When Hf5TiN6 in P-6m2 is calculated with SOGGA, the density of states within about 0.4 eV of the Fermi level is 0.253 states/eV per atom.